Calculated properties

NbCu (P4/mmm) by DFT-PBEsol (remark: without LO-TO splitting) -> highest Γ-point phonon frequency 240 cm-1